Q: What does PBEsol give for monoclinic V4Ni4GeSi3 (Pm, No. 6)?
A: The atomic volume is 12 Å³/atom.

Task: estimate the Stillinger-Weber (force field) result for monoclinic HgZn7SeTe7 (Pm, No. 6).
Answer: atomic volume 28 Å³/atom